First-principles data

Task: estimate the vdW-DF3-opt1 result for monoclinic Cs₄AsP₅ [Cm, monoclinic] (remark: doubtful: the cell and its end members may not have kept one structure).
Answer: formation energy referenced to the Fmmm phases of Cs₂As₃ and Cs₂P₃ 10.44 meV/atom

Task: estimate the PBE0 result for monoclinic Cs₂AsP₂ [C2/m, monoclinic] (remark: doubtful: it includes the strain energy of another functional's geometry).
Answer: formation energy referenced to the Fmmm phases of Cs₂As₃ and Cs₂P₃ 20.10 meV/atom